DFT results

ωB97X-D3(BJ) gives the transition structure for W(SiH3)(OH)Cl4 formation by gas-phase addition of SiH4 to WOCl4 (on the singlet potential energy surface) a breaking H–Si bond length of 1.89 Å, a H-Si Mayer bond order (breaking bond) of 0.28, a W-Si distance (forming bond) of 2.72 Å, a Mayer bond order of the developing tungsten–silicon bond of 0.66, a H-O distance (forming bond) of 1.26 Å and a Mayer bond order of the developing hydrogen–oxygen bond of 0.40.